First-principles data

Within RPBE ΔSCF on r2SCAN+rVV10 geometries, a surface W atom (bonded to H and 10 W, and to C of the adsorbate; level with the adsorbate-free surface's top heavy atom; one of 2 alike) beside reacted ZnEt2 (split into C2H5Zn (on W) and C2H5 (on W)) on bare W(110) (coverage 0.88 per nm²) (remark: its lab check passed, but had no case like this; other products may be lower) is found to have a binding energy of the W 4f7/2 photoemission line (zero at the Fermi level, calibrated using one measured line) of 31.24 eV and a W 4f7/2 BE shift from the substrate signal of -0.16 eV.